Calculated properties

At the PET-MAD-S 1.6+D3(BJ) (machine-learned potential) level, the (010) facet of Bi2S2Se (space group Immm, orthorhombic) (11.1 Å thin film) shows a specific surface energy of 0.29 J m-2.
According to PET-OMat-S (machine-learned potential), the point defect Bi_{Na} in Na (space group Im-3m, cubic) (1/32 substitution) has a substitutional energy of -0.87 eV.
According to r²SCAN, the point defect V_{Mg}^0 (8-fold site) in Sr4Mg3Al (space group P4/mmm, tetragonal) (32 atoms/cell) has a mean outward relaxation of the nearest neighbours around the defect of -0.024 Å and a max. displacement of host atoms of 0.130 Å.
According to HSE, BeCu2Cl4 (space group I-42m, tetragonal) has a calculated bandgap of 4.05 eV.
At the optB88-vdW level, the point defect Au_{Hg} in CdHgOSe (space group Pca21, orthorhombic) (1/8 substitution) (remark: doubtful: it includes the strain energy of another functional's geometry) shows a substitutional energy of 0.95 eV.
According to OFR2, the point defect O_{i}^0 in NaSeAsS (space group Cc, monoclinic) (relative to the pure elements, supercell of 32 atoms) (remark: doubtful: it includes the strain energy of another functional's geometry) has a ΔEf of -0.75 eV.
According to HSE, Au3TaSe4 (space group P-43m, cubic) has a vL (polycrystal) of 2.600 km/s, a transverse elastic wave velocity in the polycrystal of 1.455 km/s and an elastic-constant Debye temperature TD of 157.7 K.
At the r²SCAN level, the (100) surface of BaMg2AuSi (space group I4mm) (9.1 Å film) shows a specific surface energy of 0.91 J m-2.